Relaxed structures from a DFT study of Sn substituting for Ru at the Σ3 (111)[1-10] symmetric tilt grain boundary in CsCl-type RuAl

They can include metastable forms and reference structures, such as a clean host or a free molecule. Learned potentials proposed many of the starting structures, and made any amorphous part.

A periodic cell (56 Al, 55 Ru and 1 Sn atoms), relaxed in r2SCAN with the first 20 atoms held:
112
Lattice="8.4373 0 0 4.2186 7.3069 0 0 0 24.9677" pbc="T T T"
Al 4.219 1.218 0
Al 8.437 1.218 0
Al 6.328 4.871 0
Al 10.547 4.871 0
Ru 2.109 0 1.16
Ru 6.328 0 1.16
Ru 4.219 3.653 1.16
Ru 8.437 3.653 1.16
Al 2.109 2.436 1.958
Al 6.328 2.436 1.958
Al 4.219 6.089 1.958
Al 8.437 6.089 1.958
Al 2.109 2.436 23.01
Al 6.328 2.436 23.01
Al 4.219 6.089 23.01
Al 8.437 6.089 23.01
Ru 2.109 0 23.808
Ru 6.328 0 23.808
Ru 4.219 3.653 23.808
Ru 8.437 3.653 23.808
Ru 4.22 1.218 2.607
Ru 8.435 1.218 2.607
Ru 6.328 4.869 2.606
Ru 10.546 4.87 2.605
Al 4.217 3.654 3.742
Al 8.44 3.654 3.742
Al 6.328 7.306 3.716
Al 10.547 7.304 3.741
Ru 2.11 2.435 4.476
Ru 6.328 2.435 4.471
Ru 4.219 6.089 4.476
Ru 8.438 6.089 4.476
Al 4.226 1.222 5.33
Al 8.431 1.222 5.33
Al 6.329 4.863 5.33
Al 10.547 4.871 5.346
Ru 2.11 0 6.176
Ru 4.21 3.66 6.226
Ru 8.447 3.66 6.227
Ru 10.547 7.296 6.226
Al 2.11 2.438 7.101
Al 6.328 2.437 7.061
Al 4.218 6.091 7.101
Al 8.438 6.091 7.101
Ru 4.214 1.218 7.938
Ru 8.443 1.218 7.939
Ru 6.328 4.879 7.939
Ru 10.547 4.873 7.992
Al 2.11 0.002 8.597
Al 4.208 3.663 8.732
Al 8.449 3.664 8.733
Al 10.547 7.298 8.73
Ru 6.329 2.438 9.68
Ru 2.11 2.383 9.878
Ru 4.268 6.119 9.88
Ru 8.389 6.121 9.879
Al 4.356 1.3 10.414
Al 8.302 1.3 10.414
Al 6.33 4.717 10.414
Al 10.546 4.873 10.538
Sn 2.11 0.004 11.268
Ru 4.216 3.659 11.356
Ru 8.442 3.659 11.357
Ru 10.548 7.304 11.352
Al 6.328 2.439 12.404
Al 2.109 2.493 12.599
Al 4.177 6.069 12.605
Al 8.48 6.069 12.605
Ru 6.328 0.023 13.69
Ru 4.237 3.644 13.694
Ru 8.418 3.644 13.695
Ru 2.11 0.005 13.759
Al 4.199 1.205 14.47
Al 8.457 1.205 14.47
Al 6.327 4.9 14.47
Al 10.547 4.874 14.499
Ru 6.328 2.439 15.108
Ru 2.109 2.462 15.201
Ru 4.197 6.077 15.206
Ru 8.458 6.076 15.207
Al 2.109 0 16.269
Al 6.328 0.003 16.269
Al 4.22 3.654 16.271
Al 8.437 3.654 16.272
Ru 4.223 1.222 17.015
Ru 8.432 1.221 17.015
Ru 6.328 4.867 17.016
Ru 10.547 4.872 17.042
Al 2.109 2.433 17.88
Al 6.328 2.436 17.866
Al 4.221 6.091 17.881
Al 8.435 6.091 17.881
Ru 2.11 0 18.751
Ru 6.328 0.002 18.754
Ru 4.22 3.653 18.755
Ru 8.435 3.653 18.756
Al 4.218 1.217 19.631
Al 8.438 1.216 19.631
Al 6.328 4.872 19.631
Al 10.546 4.871 19.64
Ru 2.109 2.434 20.493
Ru 6.328 2.434 20.49
Ru 4.218 6.088 20.493
Ru 8.437 6.088 20.493
Al 4.219 3.651 21.233
Al 8.438 3.652 21.233
Al 6.328 7.305 21.233
Al 10.546 7.305 21.233
Ru 4.22 1.217 22.358
Ru 8.437 1.218 22.357
Ru 6.328 4.87 22.358
Ru 10.547 4.87 22.36

A periodic cell (56 Al, 55 Ru and 1 Sn atoms), relaxed in r2SCAN with the first 20 atoms held:
112
Lattice="8.4373 0 0 4.2186 7.3069 0 0 0 24.9677" pbc="T T T"
Al 4.219 1.218 0
Al 8.437 1.218 0
Al 6.328 4.871 0
Al 10.547 4.871 0
Ru 2.109 0 1.16
Ru 6.328 0 1.16
Ru 4.219 3.653 1.16
Ru 8.437 3.653 1.16
Al 2.109 2.436 1.958
Al 6.328 2.436 1.958
Al 4.219 6.089 1.958
Al 8.437 6.089 1.958
Al 2.109 2.436 23.01
Al 6.328 2.436 23.01
Al 4.219 6.089 23.01
Al 8.437 6.089 23.01
Ru 2.109 0 23.808
Ru 6.328 0 23.808
Ru 4.219 3.653 23.808
Ru 8.437 3.653 23.808
Ru 4.223 1.215 2.602
Ru 8.432 1.215 2.602
Ru 6.328 4.871 2.611
Ru 10.547 4.876 2.602
Al 4.226 3.658 3.744
Al 8.43 3.658 3.743
Al 6.328 7.299 3.743
Al 6.328 0 3.761
Ru 2.11 2.437 4.429
Ru 6.328 2.424 4.489
Ru 4.209 6.096 4.489
Ru 8.448 6.096 4.489
Al 6.328 4.872 5.31
Al 4.219 1.219 5.363
Al 8.437 1.219 5.362
Al 10.547 4.874 5.363
Ru 2.11 0 6.227
Ru 4.221 3.656 6.227
Ru 8.436 3.656 6.227
Ru 6.328 0.002 6.273
Al 2.11 2.438 6.885
Al 6.328 2.407 7.111
Al 4.191 6.108 7.11
Al 8.465 6.108 7.11
Ru 6.328 4.875 7.892
Ru 4.159 1.256 8.055
Ru 8.497 1.256 8.054
Ru 10.546 4.806 8.054
Al 4.367 3.743 8.698
Al 8.289 3.744 8.697
Al 6.328 7.139 8.697
Al 6.328 0.004 8.817
Sn 2.11 2.44 9.692
Ru 6.329 2.458 9.8
Ru 4.235 6.084 9.8
Ru 8.421 6.084 9.801
Al 6.328 4.875 10.525
Al 4.355 1.144 10.649
Al 8.302 1.143 10.647
Al 10.547 5.032 10.647
Ru 2.11 0.113 11.299
Ru 4.126 3.604 11.3
Ru 8.533 3.603 11.299
Ru 6.329 0.004 11.495
Al 6.329 2.471 12.45
Al 4.244 6.079 12.451
Al 8.413 6.078 12.451
Al 2.111 2.442 12.664
Ru 4.247 3.671 13.658
Ru 8.409 3.671 13.656
Ru 6.328 7.278 13.655
Ru 6.328 0.001 13.805
Al 4.172 1.245 14.477
Al 8.483 1.245 14.477
Al 10.546 4.82 14.476
Al 6.329 4.874 14.471
Ru 6.328 2.399 15.114
Ru 4.186 6.109 15.116
Ru 8.47 6.109 15.116
Ru 2.109 2.437 15.223
Al 4.222 3.657 16.24
Al 8.434 3.657 16.24
Al 6.328 7.304 16.24
Al 6.329 0.002 16.326
Ru 4.219 1.219 17.013
Ru 8.439 1.219 17.013
Ru 6.328 4.872 16.983
Ru 10.547 4.872 17.013
Al 2.11 2.437 17.884
Al 6.329 2.439 17.862
Al 4.222 6.089 17.862
Al 8.435 6.088 17.862
Ru 4.222 3.656 18.737
Ru 8.434 3.655 18.737
Ru 6.328 7.305 18.737
Ru 6.328 0 18.768
Al 4.215 1.219 19.629
Al 8.441 1.219 19.629
Al 6.329 4.871 19.616
Al 10.547 4.867 19.629
Ru 2.109 2.435 20.492
Ru 6.328 2.435 20.487
Ru 4.22 6.087 20.488
Ru 8.437 6.088 20.488
Al 4.22 3.653 21.224
Al 8.436 3.653 21.224
Al 6.328 7.305 21.224
Al 10.547 7.306 21.238
Ru 4.219 1.218 22.357
Ru 8.438 1.218 22.357
Ru 6.328 4.871 22.357
Ru 10.547 4.87 22.358

A slab (56 Al, 55 Ru and 1 Sn atoms, net moment 6.3 μB), relaxed in r2SCAN with the first 20 atoms held:
112
Lattice="8.4373 0 0 4.2186 7.3069 0 0 0 36.33" pbc="T T F"
Al 2.105 2.441 15.773
Al 6.323 2.441 15.773
Al 4.214 6.095 15.773
Al 8.433 6.095 15.773
Ru 2.105 0.006 16.574
Ru 6.323 0.006 16.574
Ru 4.214 3.659 16.574
Ru 8.433 3.659 16.574
Al 4.214 1.224 17.731
Al 8.433 1.224 17.731
Al 6.323 4.877 17.731
Al 10.542 4.877 17.731
Ru 2.105 0.006 18.892
Ru 6.323 0.006 18.892
Ru 4.214 3.659 18.892
Ru 8.433 3.659 18.892
Al 2.105 2.441 19.678
Al 6.323 2.441 19.678
Al 4.214 6.095 19.678
Al 8.433 6.095 19.678
Sn 2.105 0.004 5.922
Ru 4.116 3.576 6.486
Ru 8.41 3.786 6.486
Ru 10.662 7.272 6.486
Al 4.322 1.161 7.279
Al 8.434 1.35 7.279
Al 6.215 4.815 7.281
Al 10.542 4.88 7.263
Ru 2.168 2.453 7.896
Ru 8.408 6.036 7.895
Ru 4.174 6.148 7.894
Ru 6.323 2.441 7.989
Al 2.104 0.007 8.927
Al 6.302 0.019 8.978
Al 8.431 3.637 8.978
Al 4.236 3.672 8.978
Ru 4.192 1.213 9.765
Ru 8.454 1.212 9.765
Ru 6.324 4.903 9.765
Ru 10.542 4.877 9.784
Al 2.104 2.442 10.618
Al 6.323 2.442 10.616
Al 4.214 6.096 10.617
Al 8.433 6.096 10.617
Ru 2.105 0.006 11.475
Ru 6.321 0.003 11.484
Ru 4.212 3.663 11.484
Ru 8.436 3.659 11.484
Al 4.214 1.225 12.384
Al 8.432 1.224 12.384
Al 6.324 4.877 12.385
Al 10.542 4.877 12.394
Ru 2.106 2.44 13.245
Ru 6.323 2.442 13.237
Ru 4.215 6.097 13.244
Ru 8.431 6.095 13.244
Al 2.105 0.005 13.978
Al 6.323 0.006 13.98
Al 4.215 3.659 13.98
Al 8.432 3.658 13.98
Ru 4.215 1.225 15.112
Ru 8.432 1.224 15.112
Ru 6.324 4.876 15.113
Ru 10.542 4.877 15.114
Ru 4.214 1.224 20.355
Ru 8.432 1.224 20.354
Ru 6.324 4.877 20.354
Ru 10.542 4.877 20.354
Al 2.105 0.005 21.483
Al 6.323 0.005 21.483
Al 4.214 3.659 21.484
Al 8.433 3.659 21.484
Ru 2.105 2.441 22.214
Ru 6.323 2.441 22.214
Ru 4.214 6.095 22.214
Ru 8.433 6.095 22.214
Al 4.214 1.224 23.08
Al 8.433 1.224 23.08
Al 6.323 4.877 23.08
Al 10.542 4.877 23.08
Ru 2.105 0.006 23.98
Ru 6.323 0.006 23.98
Ru 4.214 3.659 23.98
Ru 8.433 3.659 23.98
Al 2.105 2.441 24.809
Al 6.323 2.441 24.809
Al 4.214 6.094 24.809
Al 8.433 6.094 24.809
Ru 4.214 1.222 25.696
Ru 8.433 1.222 25.696
Ru 6.323 4.876 25.696
Ru 10.542 4.876 25.696
Al 2.105 0.004 26.57
Al 6.323 0.004 26.571
Al 4.214 3.658 26.571
Al 8.433 3.658 26.571
Ru 2.105 2.439 27.387
Ru 6.323 2.439 27.387
Ru 4.214 6.093 27.387
Ru 8.433 6.093 27.387
Al 4.214 1.222 28.25
Al 8.433 1.222 28.25
Al 6.323 4.876 28.25
Al 10.542 4.876 28.25
Ru 2.105 0.004 29.177
Ru 6.323 0.004 29.177
Ru 4.214 3.658 29.177
Ru 8.433 3.658 29.177
Al 2.105 2.438 29.837
Al 6.323 2.438 29.837
Al 4.214 6.092 29.837
Al 8.433 6.092 29.837

A slab (56 Al, 55 Ru and 1 Sn atoms, net moment 5.6 μB), relaxed in r2SCAN with the first 20 atoms held:
112
Lattice="8.4373 0 0 4.2186 7.3069 0 0 0 36.33" pbc="T T F"
Al 2.105 2.441 15.773
Al 6.323 2.441 15.773
Al 4.214 6.095 15.773
Al 8.433 6.095 15.773
Ru 2.105 0.006 16.574
Ru 6.323 0.006 16.574
Ru 4.214 3.659 16.574
Ru 8.433 3.659 16.574
Al 4.214 1.224 17.731
Al 8.433 1.224 17.731
Al 6.323 4.877 17.731
Al 10.542 4.877 17.731
Ru 2.105 0.006 18.892
Ru 6.323 0.006 18.892
Ru 4.214 3.659 18.892
Ru 8.433 3.659 18.892
Al 2.105 2.441 19.678
Al 6.323 2.441 19.678
Al 4.214 6.095 19.678
Al 8.433 6.095 19.678
Sn 2.101 2.436 5.346
Ru 4.237 3.677 6.408
Ru 8.408 3.684 6.418
Ru 6.33 7.275 6.425
Ru 6.324 0.005 6.566
Al 4.143 1.277 7.245
Al 8.509 1.271 7.245
Al 10.548 4.79 7.247
Al 6.316 4.867 7.231
Ru 6.327 2.381 7.897
Ru 4.166 6.129 7.891
Ru 8.48 6.125 7.88
Ru 2.105 2.441 8.099
Al 2.105 0.003 8.934
Al 4.22 3.663 8.925
Al 8.429 3.663 8.93
Al 6.324 0.006 9.023
Ru 6.324 4.878 9.746
Ru 4.216 1.224 9.783
Ru 8.431 1.224 9.785
Ru 10.543 4.88 9.782
Al 6.324 2.448 10.604
Al 4.219 6.093 10.603
Al 8.428 6.093 10.602
Al 2.105 2.443 10.669
Ru 6.324 0.005 11.5
Ru 4.221 3.664 11.471
Ru 8.426 3.664 11.472
Ru 6.324 7.305 11.473
Al 4.209 1.228 12.392
Al 8.438 1.227 12.393
Al 6.324 4.877 12.376
Al 10.543 4.871 12.391
Ru 6.324 2.441 13.239
Ru 4.213 6.096 13.239
Ru 8.434 6.096 13.238
Ru 2.105 2.442 13.253
Al 2.105 0.002 13.975
Al 6.324 0.006 13.99
Al 4.218 3.661 13.975
Al 8.43 3.661 13.976
Ru 4.213 1.224 15.11
Ru 8.434 1.224 15.111
Ru 6.324 4.878 15.109
Ru 10.542 4.877 15.111
Ru 10.542 4.877 20.35
Ru 4.212 1.222 20.351
Ru 8.435 1.222 20.35
Ru 6.324 4.88 20.351
Al 2.105 0.004 21.486
Al 6.323 0.005 21.483
Al 4.215 3.657 21.483
Al 8.431 3.657 21.483
Ru 2.105 2.435 22.215
Ru 6.323 2.44 22.208
Ru 4.218 6.096 22.215
Ru 8.428 6.096 22.215
Al 10.542 4.876 23.049
Al 4.217 1.224 23.084
Al 8.43 1.224 23.084
Al 6.323 4.873 23.083
Ru 2.105 0.005 23.988
Ru 4.206 3.663 23.979
Ru 8.441 3.663 23.979
Ru 10.542 7.303 23.979
Al 2.105 2.433 24.837
Al 6.323 2.44 24.783
Al 4.221 6.098 24.836
Al 8.425 6.098 24.836
Ru 10.542 4.876 25.628
Ru 4.199 1.215 25.696
Ru 8.448 1.215 25.696
Ru 6.323 4.892 25.696
Al 6.323 0.006 26.532
Al 4.213 3.658 26.534
Al 8.434 3.658 26.534
Al 2.105 0.004 26.587
Ru 6.323 2.442 27.332
Ru 2.105 2.42 27.488
Ru 4.231 6.104 27.487
Ru 8.416 6.104 27.487
Al 10.542 4.876 28.08
Al 4.209 1.22 28.239
Al 8.438 1.22 28.239
Al 6.323 4.883 28.239
Ru 6.323 0.069 29.106
Ru 4.272 3.625 29.109
Ru 8.375 3.625 29.109
Al 6.323 2.439 29.884
Al 2.105 3.035 29.996
Al 3.705 5.799 29.993
Al 8.942 5.799 29.993

A slab (56 Al and 56 Ru atoms, net moment 7.8 μB), relaxed in r2SCAN with the first 20 atoms held:
112
Lattice="8.4373 0 0 4.2186 7.3069 0 0 0 36.33" pbc="T T F"
Al 2.105 2.441 15.773
Al 6.323 2.441 15.773
Al 4.214 6.095 15.773
Al 8.433 6.095 15.773
Ru 2.105 0.006 16.574
Ru 6.323 0.006 16.574
Ru 4.214 3.659 16.574
Ru 8.433 3.659 16.574
Al 4.214 1.224 17.731
Al 8.433 1.224 17.731
Al 6.323 4.877 17.731
Al 10.542 4.877 17.731
Ru 2.105 0.006 18.892
Ru 6.323 0.006 18.892
Ru 4.214 3.659 18.892
Ru 8.433 3.659 18.892
Al 2.105 2.441 19.678
Al 6.323 2.441 19.678
Al 4.214 6.095 19.678
Al 8.433 6.095 19.678
Ru 2.106 2.438 5.613
Ru 2.104 0.055 6.444
Ru 4.169 3.634 6.441
Ru 8.478 3.633 6.44
Ru 6.324 0.006 6.548
Al 4.16 1.256 7.2
Al 8.487 1.256 7.2
Al 10.541 4.815 7.2
Al 6.324 4.874 7.187
Ru 6.323 2.397 7.864
Ru 4.177 6.117 7.861
Ru 8.47 6.118 7.862
Ru 2.105 2.442 8.094
Al 6.323 0.006 9.011
Al 4.225 3.667 8.952
Al 8.421 3.667 8.951
Al 6.323 7.301 8.954
Ru 6.323 4.878 9.72
Ru 4.203 1.231 9.768
Ru 8.443 1.231 9.768
Ru 10.542 4.864 9.768
Al 6.323 2.445 10.597
Al 4.217 6.094 10.596
Al 8.43 6.094 10.597
Al 2.105 2.442 10.713
Ru 6.323 0.005 11.486
Ru 4.223 3.665 11.477
Ru 8.423 3.665 11.477
Ru 6.323 7.302 11.477
Al 4.212 1.225 12.388
Al 8.435 1.225 12.388
Al 6.323 4.877 12.367
Al 10.542 4.875 12.389
Ru 6.323 2.442 13.237
Ru 4.214 6.095 13.237
Ru 8.433 6.095 13.237
Ru 2.105 2.442 13.259
Al 2.105 0 13.977
Al 6.323 0.006 13.982
Al 4.219 3.662 13.977
Al 8.428 3.662 13.977
Ru 4.214 1.223 15.111
Ru 8.432 1.223 15.112
Ru 6.324 4.878 15.109
Ru 10.542 4.878 15.112
Ru 4.212 1.222 20.351
Ru 8.435 1.222 20.351
Ru 6.324 4.88 20.35
Ru 10.542 4.877 20.35
Al 2.105 0.004 21.486
Al 6.323 0.006 21.483
Al 4.215 3.657 21.483
Al 8.431 3.657 21.483
Ru 2.105 2.435 22.216
Ru 6.323 2.441 22.208
Ru 4.218 6.097 22.216
Ru 8.428 6.097 22.216
Al 4.217 1.224 23.084
Al 8.43 1.224 23.084
Al 6.323 4.873 23.083
Al 10.542 4.876 23.05
Ru 2.105 0.005 23.989
Ru 4.206 3.663 23.98
Ru 8.44 3.663 23.98
Ru 10.542 7.303 23.979
Al 2.105 2.433 24.837
Al 6.323 2.44 24.785
Al 4.221 6.099 24.837
Al 8.425 6.099 24.837
Ru 10.542 4.877 25.63
Ru 4.199 1.215 25.696
Ru 8.448 1.215 25.696
Ru 6.323 4.893 25.697
Al 6.323 0.007 26.533
Al 4.213 3.659 26.535
Al 8.434 3.659 26.535
Al 2.105 0.005 26.589
Ru 6.323 2.442 27.334
Ru 2.105 2.421 27.489
Ru 4.23 6.104 27.489
Ru 8.417 6.104 27.489
Al 10.542 4.876 28.083
Al 4.208 1.221 28.239
Al 8.438 1.221 28.239
Al 6.323 4.884 28.239
Ru 6.323 0.071 29.107
Ru 4.272 3.626 29.111
Ru 8.375 3.626 29.111
Al 6.323 2.44 29.887
Al 2.105 3.033 29.996
Al 3.703 5.799 29.995
Al 8.943 5.799 29.995

A slab (56 Al, 55 Ru and 1 Sn atoms, net moment 7.3 μB), relaxed in r2SCAN with the first 20 atoms held:
112
Lattice="8.4373 0 0 4.2186 7.3069 0 0 0 36.33" pbc="T T F"
Al 2.105 2.441 15.773
Al 6.323 2.441 15.773
Al 4.214 6.095 15.773
Al 8.433 6.095 15.773
Ru 2.105 0.006 16.574
Ru 6.323 0.006 16.574
Ru 4.214 3.659 16.574
Ru 8.433 3.659 16.574
Al 4.214 1.224 17.731
Al 8.433 1.224 17.731
Al 6.323 4.877 17.731
Al 10.542 4.877 17.731
Ru 2.105 0.006 18.892
Ru 6.323 0.006 18.892
Ru 4.214 3.659 18.892
Ru 8.433 3.659 18.892
Al 2.105 2.441 19.678
Al 6.323 2.441 19.678
Al 4.214 6.095 19.678
Al 8.433 6.095 19.678
Ru 8.335 3.573 6.539
Ru 6.372 0.085 6.564
Ru 4.242 3.655 6.586
Al 4.104 1.141 7.231
Al 8.624 1.129 7.198
Al 10.465 4.881 7.156
Al 6.341 5.039 7.223
Ru 6.338 2.437 7.828
Ru 4.129 6.035 7.928
Ru 2.131 2.52 7.95
Ru 8.473 6.081 7.986
Al 2.103 0.008 8.871
Al 6.31 0.021 9.018
Al 4.237 3.644 9.034
Al 8.425 3.662 9.002
Ru 8.449 1.214 9.734
Ru 4.196 1.216 9.764
Ru 6.322 4.898 9.753
Ru 10.545 4.877 9.787
Al 2.1 2.442 10.626
Al 6.327 2.441 10.602
Al 4.214 6.099 10.622
Al 8.432 6.094 10.634
Ru 2.103 0.006 11.454
Ru 6.325 0.009 11.495
Ru 4.216 3.659 11.5
Ru 8.43 3.657 11.49
Al 4.208 1.221 12.383
Al 8.438 1.222 12.37
Al 6.325 4.884 12.379
Al 10.54 4.877 12.386
Ru 2.104 2.441 13.243
Ru 6.324 2.442 13.233
Ru 4.214 6.096 13.242
Ru 8.432 6.096 13.245
Al 2.103 0.006 13.966
Al 6.324 0.009 13.985
Al 4.216 3.659 13.988
Al 8.431 3.658 13.983
Ru 4.212 1.224 15.112
Ru 8.433 1.224 15.111
Ru 6.323 4.879 15.112
Ru 10.542 4.878 15.113
Ru 4.215 1.224 20.354
Ru 8.432 1.224 20.354
Ru 6.324 4.877 20.354
Ru 10.542 4.877 20.354
Al 2.105 0.005 21.479
Al 6.324 0.004 21.484
Al 4.213 3.659 21.484
Al 8.434 3.659 21.484
Ru 2.105 2.441 22.215
Ru 6.323 2.441 22.214
Ru 4.214 6.094 22.215
Ru 8.433 6.094 22.215
Al 4.216 1.224 23.077
Al 8.431 1.224 23.077
Al 6.324 4.875 23.077
Al 10.542 4.877 23.087
Ru 2.105 0.006 23.973
Ru 6.324 0.002 23.982
Ru 4.211 3.661 23.982
Ru 8.436 3.66 23.982
Al 2.105 2.443 24.818
Al 6.323 2.441 24.808
Al 4.212 6.093 24.817
Al 8.435 6.093 24.817
Ru 4.216 1.224 25.685
Ru 8.431 1.224 25.685
Ru 6.324 4.873 25.684
Ru 10.542 4.875 25.709
Al 2.105 0.004 26.53
Al 6.323 0.004 26.567
Al 4.214 3.658 26.568
Al 8.433 3.658 26.568
Ru 2.105 2.431 27.411
Ru 6.324 2.44 27.382
Ru 4.222 6.098 27.41
Ru 8.425 6.098 27.411
Al 4.219 1.226 28.241
Al 8.428 1.225 28.24
Al 6.324 4.87 28.238
Al 10.542 4.876 28.293
Ru 2.105 0.003 29.177
Ru 6.324 0.024 29.156
Ru 4.232 3.648 29.158
Ru 8.415 3.648 29.159
Al 6.323 2.438 29.877
Al 2.105 2.454 29.878
Al 4.199 6.086 29.877
Al 8.449 6.086 29.877
Sn 6.329 7.301 31.735

A slab (56 Al, 55 Ru and 1 Sn atoms, net moment 7.3 μB), relaxed in r2SCAN with the first 20 atoms held:
112
Lattice="8.4373 0 0 4.2186 7.3069 0 0 0 36.33" pbc="T T F"
Al 2.105 2.441 15.773
Al 6.323 2.441 15.773
Al 4.214 6.095 15.773
Al 8.433 6.095 15.773
Ru 2.105 0.006 16.574
Ru 6.323 0.006 16.574
Ru 4.214 3.659 16.574
Ru 8.433 3.659 16.574
Al 4.214 1.224 17.731
Al 8.433 1.224 17.731
Al 6.323 4.877 17.731
Al 10.542 4.877 17.731
Ru 2.105 0.006 18.892
Ru 6.323 0.006 18.892
Ru 4.214 3.659 18.892
Ru 8.433 3.659 18.892
Al 2.105 2.441 19.678
Al 6.323 2.441 19.678
Al 4.214 6.095 19.678
Al 8.433 6.095 19.678
Ru 8.332 3.572 6.535
Ru 6.379 0.083 6.564
Ru 4.243 3.659 6.587
Al 4.111 1.143 7.232
Al 8.629 1.133 7.197
Al 10.46 4.88 7.156
Al 6.343 5.041 7.224
Ru 6.342 2.44 7.829
Ru 4.127 6.037 7.926
Ru 2.136 2.52 7.951
Ru 8.473 6.084 7.987
Al 2.104 0.01 8.871
Al 6.31 0.024 9.018
Al 4.239 3.645 9.034
Al 8.427 3.664 9
Ru 8.45 1.215 9.734
Ru 4.197 1.218 9.766
Ru 6.323 4.899 9.753
Ru 10.546 4.879 9.787
Al 2.101 2.443 10.626
Al 6.329 2.443 10.602
Al 4.215 6.101 10.621
Al 8.433 6.096 10.633
Ru 2.104 0.007 11.454
Ru 6.326 0.01 11.495
Ru 4.218 3.661 11.5
Ru 8.431 3.658 11.489
Al 4.209 1.222 12.384
Al 8.439 1.223 12.37
Al 6.326 4.885 12.379
Al 10.54 4.878 12.386
Ru 2.104 2.442 13.243
Ru 6.325 2.443 13.232
Ru 4.214 6.097 13.242
Ru 8.432 6.096 13.245
Al 2.104 0.007 13.965
Al 6.324 0.009 13.986
Al 4.217 3.659 13.988
Al 8.431 3.658 13.982
Ru 4.213 1.224 15.111
Ru 8.433 1.224 15.11
Ru 6.323 4.879 15.112
Ru 10.542 4.878 15.112
Ru 4.212 1.225 20.358
Ru 8.435 1.225 20.358
Ru 6.324 4.878 20.353
Ru 10.542 4.875 20.357
Al 2.105 0.005 21.487
Al 6.324 0.005 21.475
Al 4.214 3.658 21.487
Al 8.433 3.658 21.487
Ru 2.105 2.441 22.217
Ru 6.324 2.439 22.215
Ru 4.212 6.095 22.214
Ru 8.435 6.095 22.214
Al 6.324 4.877 23.049
Al 4.213 1.224 23.082
Al 8.435 1.225 23.082
Al 10.542 4.874 23.081
Ru 2.105 0.002 23.989
Ru 6.324 0.004 23.965
Ru 4.217 3.662 23.99
Ru 8.43 3.661 23.99
Al 2.105 2.44 24.811
Al 6.324 2.429 24.816
Al 4.205 6.101 24.816
Al 8.443 6.101 24.816
Ru 6.324 4.877 25.64
Ru 4.21 1.225 25.692
Ru 8.437 1.225 25.692
Ru 10.542 4.872 25.692
Al 6.324 0.005 26.524
Al 2.105 0.003 26.589
Al 4.217 3.66 26.591
Al 8.43 3.66 26.591
Ru 2.105 2.441 27.396
Ru 6.324 2.438 27.396
Ru 4.213 6.095 27.397
Ru 8.435 6.095 27.397
Al 6.324 4.875 28.14
Al 4.189 1.238 28.266
Al 8.458 1.238 28.266
Al 10.543 4.847 28.267
Ru 6.324 0.005 29.078
Ru 4.249 3.679 29.225
Ru 8.399 3.679 29.225
Ru 6.324 7.271 29.222
Al 2.105 2.44 29.846
Al 6.324 2.345 29.877
Al 4.131 6.143 29.879
Al 8.517 6.143 29.88
Sn 6.324 4.877 31.032
